First-principles data

formula  space group  case  method  remark  binding energy of interstitial Cl to the vacancy (positive if they attract, without zero-point energy) [eV]  binding energy of interstitial Cl to the vacancy (positive if they attract, with zero-point energy from r2SCAN) [eV]
Ta2C  P-3m1  Cl trapped at a vacancy of C, Cl next to 6 Ta  PBEsol on rescaled r2SCAN geometries  not checked against measurements; the lowest interstitial has a host atom off its site, which may take a high barrier to reach; in the undisturbed crystal it would dissolve less, bind to vacancies more strongly and perhaps move faster  3.20  3.20
hexagonal HfB2  P6/mmm, #191  one Cl atom captured by the B monovacancy, Cl at a site neighboring 1 B  PBEsol on rescaled r2SCAN geometries  not checked against measurements  6.32  6.36
hexagonal VN  P-6m2, #187  one Cl atom captured by the N monovacancy, Cl with 6 V and 8 N neighbors  RPBE on rescaled r2SCAN geometries  not checked against measurements; the lowest interstitial has a host atom off its site, which may take a high barrier to reach; in the undisturbed crystal it would dissolve less, bind to vacancies much more strongly and perhaps move faster; the small cell strains the interstitial, raising its energy  7.37  7.37
hexagonal AlTi2N  P63/mmc, #194  one Cl atom captured by the Al monovacancy, Cl at a site neighboring 3 Ti  RPBE on rescaled r2SCAN geometries  not checked against measurements  3.56  3.57
hexagonal TaN  P-6m2, #187  one Cl atom captured by the Ta monovacancy, Cl with 6 N and 7 Ta neighbors  r2SCAN+rVV10 on rescaled r2SCAN geometries  not checked against measurements; the small cell strains the interstitial, raising its energy  5.91  5.94